DFT results

Formula & System & Functional & Remark & Work function of the uncoated surface [eV] \\
\hline
(111) face of bare iridium & ordered monolayer of the amine C8H19N (R-NH2 → RNH2*, R = octyl), surface density 5.24 molecules per nm², 1 in each cell & optB88-vdW on rev-vdW-DF2 geometries & not checked against measurements; noisy by about 0.05 eV & 5.77 \\
(111) face of bare aluminum & ordered monolayer of the amine C6H7N (R-NH2 → RNH2*, R = phenyl), surface density 4.15 molecules per nm², 2 in each cell & BEEF-vdW on rev-vdW-DF2 geometries & not checked against measurements & 4.27 \\